AlCl₆Cs₂Li in P-3m1 / r2SCAN-L / calculated band gap 5.23 eV
Zr2S in P63/mmc, +1.5% uniaxial strain along [0001], other dimensions held / r2SCAN+SOC / calculated band gap 0.00 eV
AlCo₂Sc in Fm-3m, on the lattice of ScCo2Sn / r2SCAN+SOC / calculated band gap 0.00 eV
beta-Sn in I4₁/amd, -1.2% uniaxial strain along [100] / DFT-HSE06 / calculated band gap 0.00 eV [experiment: unstrained Sn (I41/amd): band gap = 0 eV (a metal, no gap)]
CoGa₂ in P4/mmm, +2% biaxial strain in the (110) plane / DFT-r2SCAN / calculated band gap 0.00 eV
CdMg₃O₄ in Pmm2 / DFT-HSE06 / calculated band gap 2.54 eV
GeO₄Ti in I-4m2 / mBEEF / calculated band gap 2.90 eV
Ba₂CaS₃ in Immm / DFT-r2SCAN / calculated band gap 2.57 eV
Al₃As₄In₂Sb in Cm, on the lattice of In2Al3P4Sb / DFT-HSE06 / calculated band gap 1.72 eV
Cs4TlI4Cl in I4 / MGGAC / calculated band gap 4.42 eV
Ge₃N₈Si₂Sn in R-3m / DD-r2SCANH / calculated band gap 3.02 eV
HfPtSi in F-43m / DFT-HSE06 / calculated band gap 1.72 eV
Ag₂MgSnTe₄ in I-42m / HSEsol / calculated band gap 0.73 eV
AlAsGa₂Sb₂ in I-4m2, -1% uniaxial strain along [110] / DFT-HSE06 / calculated band gap 0.00 eV
Cd₅HgSSe₅ in R3 / DFT-HSE06 / calculated band gap 1.31 eV
HfSe₃TeZr in P3m1, -1.5% uniaxial strain along [1-100] / HSE06+D3(BJ) / calculated band gap 0.00 eV
SeTeW in C2/m, -1% biaxial strain in the (100) plane / HSE06+D3(BJ) / calculated band gap 0.00 eV
3R-Se₂W / HISS / calculated band gap 1.59 eV [experiment: Se2W (2H): band gap = 1.2 eV (indirect, bulk, approximate)]
Ge₂S₇Se₃Sn₃ in P3m1, on the lattice of Ti2Sn3S7Se3 / HSE06+D3(BJ) / calculated band gap 0.84 eV
Ni₂PdSc₉ in Immm / DFT-HSE06 / calculated band gap 0.00 eV
InSc₂Zr in P4/mmm / HISS / calculated band gap 0.00 eV
C₂InSnY₆ in Fm-3m, on the lattice of Y6SnGeC2 / r2SCAN+SOC / calculated band gap 0.00 eV
In2Si2O7 in C2/m / DD-PBE0 (remark: doubtful: the step to a band edge, which was taken from another method's bands, may not hold here) / calculated band gap 6.19 eV
Sr2AuSb in R-3m, on the lattice of Sr2AuAs / DFT-r2SCAN / calculated band gap 0.00 eV
Ga2AlBN4 in P-42m, +1.5% biaxial strain in the (001) plane, other dimensions held / DFT-HSE06 / calculated band gap 4.07 eV
C₄MoSiV₂ in P3m1, -1% biaxial strain in the (0001) plane / DFT-PBEsol / calculated band gap 0.00 eV
AgCd₂Pt in P4/mmm / HISS+SOC / calculated band gap 0.00 eV
c-In₂O₃, +3% biaxial strain in the (111) plane, other dimensions held / DFT-HSE06 / calculated band gap 2.23 eV [experiment: unstrained In2O3 (cubic bixbyite, Ia-3): optical gap = 3.75 eV]
AlO₄V in F-43m, +2% biaxial strain in the (001) plane, other dimensions held / DFT-HSE06 / calculated band gap 4.90 eV
Pd2In3 in P-3m1, -2% uniaxial strain along [11-20] / DFT-r2SCAN / calculated band gap 0.00 eV
α-SSn in Pnma, +2% biaxial strain in the (100) plane / DFT-HSE06 (remark: doubtful: the result may owe much to the strain of another method's geometry) / calculated band gap 1.65 eV [experiment: unstrained SSn (herzenbergite, Pnma): band gap = 1.1 eV (indirect)]
Ga₄V₂Zr in I4/mmm / DFT (LDA) / calculated band gap 0.00 eV